DFT results

| Compound | Space group | Method | Result |
|---|---|---|---|
| Ga3 Sn1 Y4 | Imm2 | DFT-r2SCAN | average volume per atom 25 Å^3/atom |
| Na5 Np1 Se6 | C2/m | DFT-HSE06 | theoretical energy band gap 0.0 eV |